crystal & system & method & remark & result \\
\hline
free-standing (010) slab of polar orthorhombic (Pca21) ZrO$_2$ with 6 cation layers & polar axis ∥ c, double-sided H$_2$O adsorption at 3 per 27 Å² per face & r2SCAN+rVV10 & not checked against measurements; some molecules are loosely bound and turn easily; sensitive to the arrangement of H; the k-mesh can miss a band edge & ionisation energy (mean of both faces) 6.42 eV; EA (average of both surfaces) 1.94 eV; calculated bandgap energy (counting any surface states) 4.48 eV \\
isolated slab of 4 cation layers cleaved from bulk rutile TiO$_2$ (P42/mnm) along the (110) plane & 2×1 supercell, 4 HF adsorbed on each surface per 38 Å² cell & one-shot HSE06 on r2SCAN+rVV10 orbitals and geometries & not checked against measurements; some molecules are loosely bound and turn easily; sensitive to the arrangement of H; the k-mesh can miss a band edge & ionisation energy (mean of both faces) 9.08 eV \\
free-standing (001) slab of polar orthorhombic (Pca21) HfO$_2$ with 6 cation layers & polar axis along c, under -3% biaxial strain, clean surfaces labeled by the as-cut polarization & HSE06 on r2SCAN+rVV10 geometries & not checked against measurements; the film left that phase as it relaxed, and what it became depends on the search; the k-mesh can miss a band edge & ionization potential of the positively poled surface 8.50 eV; ionization energy of the negative polar surface 8.52 eV; χ (P⁺ surface) 3.02 eV; electron affinity (EA) on the face with negative polarisation charge 3.03 eV; calculated bandgap energy (counting any surface states) 5.48 eV \\
vacuum-separated Hf$_{0.5}$Zr$_{0.5}$O$_2$ (111) slab containing 5 cation layers and constructed from the monoclinic structure (space group P21/c) & alternating Hf/Zr layers, coverage of 3 H$_2$O per 49 Å² surface cell on each side & one-shot HSE06 on r2SCAN+rVV10 orbitals and geometries & not checked against measurements; sensitive to the arrangement of H; the k-mesh can miss a band edge & ionization potential (IP) at the face with the higher vacuum level 7.48 eV; ionization potential (IP) at the face with the lower vacuum level 7.44 eV; depth of the conduction band minimum below the higher of the two surface vacuum levels 1.88 eV; electron affinity E$_{ea}$ of the termination with the lower vacuum energy 1.84 eV; calculated bandgap energy (counting any surface states) 5.60 eV \\